Computed values

* magnesium oxide (MgO), +1.5% uniaxial strain along [110], other dimensions held: DFT-PBE static relative permittivity 11; vs experimental value: unstrained MgO (Fm-3m): static permittivity 10 (298 K)
* NiGa₂S₂Se₂ in C2, no. 5: DFT-PBE magnetic moment 0.3 Bohr magnetons per atom